Simulation summary

[harmonic transition-state theory on r2SCAN+rVV10//rev-vdW-DF2] the reaction SiH3Cl* → SiH3* + Cl* on Si-terminated tetragonal MoSi2(112) precovered with 12.1 O per nm², 1.24 nm² cell (remark: the same calculation in rev-vdW-DF2 missed its lab check on clean surfaces' barriers; the surface itself rearranges; the layer has a lower arrangement that the search missed; may include a further rebuilding of the surface): log10 of the forward rate constant in s⁻¹ (200 °C) = -1.4, log10 of the forward rate constant in s⁻¹ (300 °C) = 1.0, log10 of the forward rate constant in s⁻¹ (400 °C) = 2.7, log10 of the backward rate constant in s⁻¹ (300 °C, per site at unit coverages) = 0.5
[harmonic transition-state theory on RPBE//rev-vdW-DF2] cyclo[CH(O)CHCHCHCHCH]* → C₆H₆* + O* on Mo(110): log10 of the forward rate constant in s⁻¹ (200 °C) = 10.7, log10 of the forward rate constant in s⁻¹ (300 °C) = 11.1, log10 of the forward rate constant in s⁻¹ (400 °C) = 11.4, log10 of the backward rate constant in s⁻¹ (300 °C, per site at unit coverages) = -6.8
[harmonic transition-state theory on rev-vdW-DF2] reaction Rh(acac)2* + O* → Rh(acac)* + CH3C(O)2CHC(CH3)O* on Rh(211), acac: acetylacetonate (remark: this method missed its lab check on barriers; DFT didn't follow the whole path; further bonds break past the saddle): log10 of the forward rate constant in s⁻¹ (200 °C, per site at unit coverages) = -5.7, log10 of the forward rate constant in s⁻¹ (300 °C, per site at unit coverages) = -2.4, log10 of the forward rate constant in s⁻¹ (400 °C, per site at unit coverages) = -0.1, log10 of the backward rate constant in s⁻¹ (300 °C, per site at unit coverages) = 3.5
[harmonic transition-state theory on RPBE//rev-vdW-DF2] elementary step Ni(CO)₂* → Ni(CO)* + CO* on Ni-terminated δ-phase Ni₂Si(100) (b < a < c setting): log10 of the forward rate constant in s⁻¹ (200 °C) = 12.1, log10 of the forward rate constant in s⁻¹ (300 °C) = 12.3, log10 of the forward rate constant in s⁻¹ (400 °C) = 12.4, log10 of the backward rate constant in s⁻¹ (300 °C, per site at unit coverages) = 7.6